[HSE06] MoPt5Cu4(110) in P4/mmm, 7.8 Å film (remark: doubtful: it includes the strain energy of another functional's geometry): specific surface energy = 2.02 J m⁻²
[HSE06] FePd3Cu(110) in Cmcm, 7.6 Å film (remark: doubtful: it includes the strain energy of another functional's geometry): specific surface energy = 1.66 J m⁻²
[vdW-DF-cx] V6Mo(11-20) in R-3, 5.6 Å film (remark: doubtful: it includes the strain energy of another functional's geometry): specific surface energy = 3.33 J m⁻²
[HSE03] MgCd2Zn2Se5(11-20) in R3m, 6.2 Å film (remark: doubtful: it includes the strain energy of another functional's geometry): specific surface energy = 0.36 J m⁻²
[HSE06] HfTiMoNi(110) in P4mm, 4.5 Å film (remark: doubtful: it includes the strain energy of another functional's geometry): specific surface energy = 2.12 J m⁻²
[SevenNet-l3i5 (machine-learned potential)] yttrium tetraboride(101) in P4/mbm, 5.2 Å film: specific surface energy = 2.01 J m⁻²
[EAM (force field)] WCo(11-20) in R-3m, 6.7 Å film: specific surface energy = 2.53 J m⁻²
[HSE06] Co2AgCu(100) in I4/mmm, 5.3 Å film (remark: doubtful: it includes the strain energy of another functional's geometry): specific surface energy = 1.12 J m⁻²
[GGA-PBEsol] HfZr2Zn3(110) in P4/mmm, 7.0 Å film: specific surface energy = 1.90 J m⁻²
[r²SCAN] ordered Ga0.75Al0.25N(11-20) in R3m, 6.3 Å film: specific surface energy = 2.11 J m⁻²
[GGA-PBEsol] MgHf4Zr5(110) in P4/mmm, 8.9 Å film: specific surface energy = 1.63 J m⁻²
[r²SCAN] Ba4PbAt4(110) in C2/m, 9.6 Å film: specific surface energy = 0.38 J m⁻²
[HSEsol] CaIr2Zn4 in I4/mmm, (101) surface, 12.3 Å film (remark: doubtful: it includes the strain energy of another functional's geometry): specific surface energy = 1.64 J m⁻²
[TM] IrB3 in P63/mmc, (11-20) surface, 5.8 Å film (remark: doubtful: it includes the strain energy of another functional's geometry): specific surface energy = 2.36 J m⁻²
[GGA-PBEsol] Ag in Fm-3m, (311) surface, 4.9 Å film: specific surface energy = 1.17 J m⁻² [lab value: Ag (Fm-3m): mean surface energy 1.14 J/m²]
[HSE06] tantalum monoxide(110) in Pm-3m, 6.9 Å film (remark: doubtful: it includes the strain energy of another functional's geometry): specific surface energy = 2.99 J m⁻²
[r2SCAN+rVV10] MgPbS2(11-20) in R-3m, 9.7 Å film: specific surface energy = 0.77 J m⁻²
[GGA-PBEsol] Co2PdNi2(10-11) in R-3m, 6.6 Å film: specific surface energy = 2.46 J m⁻²
[r²SCAN] Hf4Sb2AsP in P-3m1, (11-20) surface, 3.8 Å film: specific surface energy = 1.04 J m⁻²
[optPBE-vdW] CaMg2Rh(010) in Pnma, 7.8 Å film (remark: doubtful: it includes the strain energy of another functional's geometry): specific surface energy = 0.86 J m⁻²
[GGA-PBEsol] CoNi(001) in C2/m, 3.8 Å film: specific surface energy = 2.60 J m⁻²
[r²SCAN] Y2Hf2Ir3(10-11) in R-3m, 11.7 Å film: specific surface energy = 1.94 J m⁻²
[BEEF-vdW] Ni4Au3(100) in I4/mmm, 4.1 Å film (remark: doubtful: it includes the strain energy of another functional's geometry): specific surface energy = 1.32 J m⁻²
[LDA] full-Heusler ZrNi2Sn(110), 8.8 Å film: specific surface energy = 1.91 J m⁻²